Within optB86b-vdW on r2SCAN geometries, Ru diffusing by the vacancy mechanism in dimolybdenum carbide (space group No. 60) (on the Mo site, paired with a V_Mo, axes a < c < b) (remark: not checked against measurements) is found to have a binding energy of the solute–vacancy pair (positive values mean binding) of 0.36 eV.
near-interface N_O with added H in a-SiO<sub>2</sub>/a-InGaZnO<sub>4</sub> (model 2) (distance from interface 1 into the amorphous InGaZnO<sub>4</sub>: 1.5 Å) was studied in TASK (remark: one site in one model; a metastable level in HSE06; the glass itself may hold the carrier; the passivant doesn't stay bonded at the defect; includes a wider rearrangement of the stack; an unsure charge correction; its depth differs with its charge; the same calculation in HSE06 missed its lab check), where its thermodynamic charge-state transition energy (+2/+1) measured from the valence band top of amorphous InGaZnO<sub>4</sub> equals 0.48 eV.